CeCr2Si2C(102) in P4/mmm was studied in DFT-r2SCAN, where its E_vac − EF equals 3.79 eV.
Within r²SCAN+rVV10, Ta7Mo in Cmmm is found to have a magnetization M of 0.00 μ_B/atom.
Within DFT-r2SCAN, KMg2FeAlSi3O12 in P1 (remark: the magnetic order is undecided) is found to have a magnetization M of 0.20 μ_B/atom.
ordered Mg0.75Zn0.25O in Pm-3m was studied in DD-r²SCANH with spin-orbit coupling, where its computed band gap equals 5.92 eV.
Ir3Si5 in P2_1/c was studied in DFT-r2SCAN, where its computed band gap equals 1.09 eV. In the lab, Ir3Si5 (P21/c) shows a band gap of 1.2 eV (monoclinic, 300 K).
In2Mo3O12 in Pbcn was studied in r²SCANh, where its E_f equals -2.02 eV/atom.
Sr2ThO4 in Pbam was studied in HSE06, with r²SCAN's spin-orbit correction, where its computed bandgap of the photodiode absorber equals 4.72 eV.
Ba4SbCl5 in Immm (gap: own, wavelength: 2000, thickness: 500) was studied in r²SCAN with independent particles and HSEsol's gap, where absorption reaches 1 per μm, where its photon energy at which the absorption coefficient reaches 1 μm⁻¹ equals 1.84 eV.
Sr2BeO3 in Cmce was studied in a model fitted to full electron-phonon transport (PBEsol, on bands fitted to HSE06's), where its optimized power factor S²σ for electron doping (directional mean, model calibrated on full matrix elements) equals 1.8 μW/(cm K²).
YBi2O4Br(001) in P4/mmm was studied in r²SCAN+rVV10, where its VBM depth below vacuum equals 6.86 eV.
HgZn2Se3 in Imm2 was studied in DFT-HSE06, where its computed band gap equals 1.31 eV.
Within DFT-HSE06, PbSe in Cmcm is found to have a computed Eg^dir of 1.33 eV. When PbSe (rocksalt, Fm-3m) is measured, the smallest direct gap is 0.29 eV (300 K, direct).